Calculated properties

r²SCAN run on URhIn [P-62m, hexagonal] finished: DOS near EF (about ±0.2 eV) = 1.138 states/eV per atom, DOS spin polarization near EF = 39.87 %, highest spin moment of any atom = 2.265 Bohr magnetons
BEEF-vdW run on U2Ir2Sn [P4/mbm, tetragonal] finished: DOS near EF (about ±0.2 eV) = 2.013 states/eV per atom, DOS spin polarization near EF = 57.19 %, highest spin moment of any atom = 1.457 Bohr magnetons
HSE06 run on PtPd4Ni4 [I4/mmm, tetragonal] finished: DOS near EF (about ±0.2 eV) = 0.392 states/eV per atom, DOS spin polarization near EF = -47.92 %, highest spin moment of any atom = 1.187 Bohr magnetons
HSE06 run on TiPd (110) surface [P4/mmm, tetragonal], 3.9 Å film finished: DOS near EF (about ±0.2 eV) = 0.920 states/eV per atom
PBEsol run on U2PtC2 [I4/mmm], (110) surface, 9.8 Å film finished: DOS near EF (about ±0.2 eV) = 1.902 states/eV per atom, DOS spin polarization near EF = 73.01 %, highest spin moment of any atom = 1.180 Bohr magnetons
r²SCAN run on DyNiSb2 [P4/nmm, tetragonal] finished: DOS near EF (about ±0.2 eV) = 1.554 states/eV per atom, DOS spin polarization near EF = -63.20 %, highest spin moment of any atom = 4.644 Bohr magnetons
HSE06 run on Mg2Pd2In3 (100) surface [C2/m, monoclinic], 4.6 Å film (remark: doubtful) finished: DOS near EF (about ±0.2 eV) = 0.453 states/eV per atom
HSE12s run on Ni6Zn8Ga (0001) surface [R-3, rhombohedral], 9.7 Å film finished: DOS near EF (about ±0.2 eV) = 0.401 states/eV per atom
BEEF-vdW run on TaCo3 [I4/mmm, tetragonal] finished: DOS near EF (about ±0.2 eV) = 1.052 states/eV per atom, average Fermi velocity = 2.588 10⁵ m/s, DOS spin polarization near EF = -52.90 %, highest spin moment of any atom = 0.961 Bohr magnetons
HISS run on MgCoZn12 (110) surface [C2/m, monoclinic], 11.7 Å film finished: DOS near EF (about ±0.2 eV) = 0.218 states/eV per atom
mBEEF run on AuCu2In4 (100) surface [C2/m, monoclinic], 10.7 Å film (remark: doubtful) finished: DOS near EF (about ±0.2 eV) = 0.428 states/eV per atom
r2SCAN+SOC run on BaPtZnIn [R3m, rhombohedral] finished: DOS near EF (about ±0.2 eV) = 0.435 states/eV per atom, average Fermi velocity = 4.988 10⁵ m/s
r²SCAN run on HfCu4Zn4 (110) surface [I4/mmm, tetragonal], 11.9 Å film finished: DOS near EF (about ±0.2 eV) = 0.430 states/eV per atom
PBEsol run on HfPtPdCu (100) surface [I-4m2, tetragonal], 7.9 Å film finished: DOS near EF (about ±0.2 eV) = 0.833 states/eV per atom
r2SCAN+SOC run on Nb8Au (101) surface [I4/mmm, tetragonal], 9.5 Å film finished: DOS near EF (about ±0.2 eV) = 1.066 states/eV per atom
r²SCAN run on Ru4AuAl5 [P4/mmm], (110) surface, 6.4 Å film finished: DOS near EF (about ±0.2 eV) = 0.687 states/eV per atom